* clean (110) surface of tungsten, reaction [C6H6N]* + HfCp2Cl2 → Cl* + [C6H6N]Hf(C5H5)2Cl* (HfCp2Cl2 = dichlorobis(cyclopentadienyl)hafnium) at a full inhibitor layer of aniline (bound by aniline → C6H6N* + ½ H2; 2.7 per nm²), 1.48 nm² cell, gas at 10 Pa: transition-state theory on optB88-vdW//r²SCAN+rVV10 (remark: not checked against measurements; an unconfirmed saddle; with estimated vibrations) log10 of the rate constant of the reaction from the adsorbed state in s⁻¹ (250 °C) 0.0
* clean (110) surface of NiAl, reaction HfCp(NMe2)3 → Hf(C5H5)(NMe2)2* + NMe2* (HfCp(NMe2)3 = (cyclopentadienyl)tris(dimethylamido)hafnium), 0.92 nm² cell, gas at 10 Pa: transition-state theory on optB88-vdW//r²SCAN+rVV10 (remark: r2SCAN+rVV10 missed its lab check on sticking probabilities; crowded by its periodic images; the saddle may be that of another motion) log10 of the rate constant of the reaction from the adsorbed state in s⁻¹ (250 °C) 8.0
* OH-terminated amorphous HfO2 (6.7 OH nm⁻²), reaction [C4H10O3Si]H* + HfCl4 → [C4H10O3Si]HfCl3* + HCl at a full inhibitor layer of butyltrihydroxysilane (bound by Si(nBu)(OH)3 + OH* → SiC4H11O3* + H2O; 4.2 per nm²), 1.19 nm² cell, gas at 10 Pa: transition-state theory on ωB97M-V//r²SCAN+rVV10 (remark: not checked against measurements; from a constrained structure, not a true saddle; one patch of a glass that a learned potential made; the products lie above the transition state; the reference layer relaxed to a lower form; with estimated vibrations) log10 of the rate constant of the reaction from the adsorbed state in s⁻¹ (250 °C) 4.9, log10 of the reaction probability per collision (250 °C) -6.2
* clean (0001) surface of ruthenium, reaction [C6H6N]* + Si(OH)(OtBu)3 → OH* + [C6H6N]Si(OtBu)3* (Si(OH)(OtBu)3 = tris(tert-butoxy)(hydroxy)silane) at a full inhibitor layer of aniline (bound by aniline → C6H6N* + ½ H2; 1.9 per nm²), 1.57 nm² cell, gas at 10 Pa: transition-state theory on optB88-vdW//r²SCAN+rVV10 (remark: not checked against measurements; an unconfirmed saddle; with estimated vibrations) log10 of the rate constant of the reaction from the adsorbed state in s⁻¹ (250 °C) 0.9